Simulation summary

RuSi (Pm-3m), fully relaxed (112)[-1-11] shear deformation
functional: r²SCAN
remark: past the first instability in r2SCAN
Cauchy shear stress τ under 17.5% shear deformation: 19.0 GPa
Cauchy shear stress τ under 21% shear deformation: 19.1 GPa
Cauchy shear stress τ under 24.5% shear deformation: 18.8 GPa
Cauchy shear stress τ under 28% shear deformation: 18.1 GPa

MgF2 (P4_2/mnm), rutile type, shear system (001)[010], other stress components held at zero
functional: r²SCAN
Cauchy shear stress τ under 21% shear deformation: 11.5 GPa
Cauchy shear stress τ under 24.5% shear deformation: 13.2 GPa
Cauchy shear stress τ under 28% shear deformation: 14.8 GPa
Cauchy shear stress τ under 31.5% shear deformation: 16.3 GPa
Cauchy shear stress τ under 33.2% shear deformation: 16.9 GPa
Cauchy shear stress τ under 35% shear deformation: 17.0 GPa

NbSi2 (P6222), C40 structure, in shear on (11-20) along [0001], other stresses relaxed
functional: GGA-PBEsol
Cauchy shear stress τ under 1.4% shear deformation: 1.93 GPa
Cauchy shear stress τ under 3.5% shear deformation: 4.82 GPa
Cauchy shear stress τ under 7% shear deformation: 9.53 GPa
Cauchy shear stress τ under 10.5% shear deformation: 14.0 GPa
Cauchy shear stress τ under 14% shear deformation: 17.9 GPa
Cauchy shear stress τ under 17.5% shear deformation: 21.0 GPa

Co (P6_3/mmc), fully relaxed (11-20)[0001] shear deformation
functional: GGA-PBEsol
Cauchy shear stress τ under 1.4% shear deformation: 1.58 GPa
Cauchy shear stress τ under 3.5% shear deformation: 3.90 GPa
Cauchy shear stress τ under 7% shear deformation: 7.37 GPa
Cauchy shear stress τ under 10.5% shear deformation: 10.0 GPa

SiC (P6_3mc), wurtzite phase, under pure shear stress on the (10-10) plane in the [-12-10] direction
functional: r²SCAN
Cauchy shear stress τ under 1.4% shear deformation: 3.00 GPa
Cauchy shear stress τ under 3.5% shear deformation: 7.47 GPa
Cauchy shear stress τ under 7% shear deformation: 14.7 GPa
Cauchy shear stress τ under 10.5% shear deformation: 21.4 GPa
Cauchy shear stress τ under 14% shear deformation: 27.3 GPa
Cauchy shear stress τ under 17.5% shear deformation: 32.4 GPa

BeTe (F-43m), in shear on (111) along [11-2], other stresses relaxed
functional: RPBE
Cauchy shear stress τ under 21% shear deformation: 4.89 GPa
Cauchy shear stress τ under 24.5% shear deformation: 5.32 GPa
Cauchy shear stress τ under 28% shear deformation: 5.67 GPa
Cauchy shear stress τ under 31.5% shear deformation: 5.95 GPa
Cauchy shear stress τ under 35% shear deformation: 6.18 GPa
Cauchy shear stress τ under 38.5% shear deformation: 6.37 GPa

InP (F-43m), ordered alloy with Cd substituting for 1 of 8 In atoms, charge-neutral In7CdP8 cell with F-43m symmetry, sheared on the (111) plane in the [11-2] direction, remaining stresses relaxed to zero
functional: r²SCAN
Cauchy shear stress τ under 21% shear deformation: 3.19 GPa
Cauchy shear stress τ under 24.5% shear deformation: 3.51 GPa
Cauchy shear stress τ under 28% shear deformation: 3.78 GPa
Cauchy shear stress τ under 31.5% shear deformation: 4.01 GPa
Cauchy shear stress τ under 35% shear deformation: 4.18 GPa
Cauchy shear stress τ under 38.5% shear deformation: 4.32 GPa

GeTe (R3m), polar rhombohedral phase, resolved shear on (0001) in [-12-10], other stresses zero
functional: r²SCAN
remark: past the peak, where the crystal may have given way
Cauchy shear stress τ under 6.1% shear deformation: 0.75 GPa

Rh2Si (Pnma), Co2Si-type phase, lattice parameters b < a < c, shear deformation in the (010)[100] system with relaxation of the other stresses
functional: RPBE
Cauchy shear stress τ under 1.4% shear deformation: 1.67 GPa
Cauchy shear stress τ under 3.5% shear deformation: 4.10 GPa
Cauchy shear stress τ under 7% shear deformation: 7.77 GPa
Cauchy shear stress τ under 10.5% shear deformation: 10.6 GPa
Cauchy shear stress τ under 12.2% shear deformation: 11.6 GPa
Cauchy shear stress τ under 14% shear deformation: 12.0 GPa

NiAl3 (Pnma), cementite-type structure, axes c < a < b, in shear on (010) along [100], other stresses relaxed
functional: GGA-PBEsol
Cauchy shear stress τ under 21% shear deformation: 10.8 GPa
Cauchy shear stress τ under 22.8% shear deformation: 10.6 GPa
Cauchy shear stress τ under 24.5% shear deformation: 9.73 GPa

GaAs (F-43m), ordered alloy with P on 1 of 8 As sites, neutral Ga8As7P cell of symmetry F-43m, in shear on (111) along [11-2], other stresses relaxed
functional: RPBE
Cauchy shear stress τ under 21% shear deformation: 4.77 GPa
Cauchy shear stress τ under 24.5% shear deformation: 5.10 GPa
Cauchy shear stress τ under 28% shear deformation: 5.33 GPa
Cauchy shear stress τ under 31.5% shear deformation: 5.43 GPa
Cauchy shear stress τ under 35% shear deformation: 5.37 GPa
Cauchy shear stress τ under 38.5% shear deformation: 5.27 GPa

Mo3Si (Pm-3n), structure type Cr3Si, shear plane (001), shear direction [010], other σij = 0
functional: RPBE
Cauchy shear stress τ under 21% shear deformation: 18.3 GPa
Cauchy shear stress τ under 24.5% shear deformation: 19.6 GPa
Cauchy shear stress τ under 28% shear deformation: 20.6 GPa